Computed values

Task: estimate the DFT-PBEsol result for Ga$_{3}$InSc$_{4}$N$_{8}$ (space group #10).
Answer: bulk elastic modulus 176 GPa

Task: estimate the PET-OMAD-S (machine-learned potential) result for GeC2Si7 (space group Cm).
Answer: bulk elastic modulus 116 GPa

Q: What does PET-OMat-S (machine-learned potential) give for NiCoIr$_{10}$Mg$_{4}$B$_{4}$ (space group #83)?
A: The bulk elastic modulus is 221 GPa.

Q: What does DFT-PBEsol give for LuCsS$_{2}$ (space group #166)?
A: The bulk elastic modulus is 47 GPa.

Q: What does DFT-PBE give for BaSeS (space group #9)?
A: The bulk elastic modulus is 33 GPa.

Q: What does PBEsol+D3(BJ)-ATM give for RhRu (space group #123)?
A: The bulk elastic modulus is 340 GPa.

Q: What does DFT-PBEsol give for Al$_{2}$NP (space group #156)?
A: The bulk elastic modulus is 117 GPa.

Q: What does DFT-PBEsol give for Al4As3P (space group P-43m)?
A: The bulk elastic modulus is 76 GPa.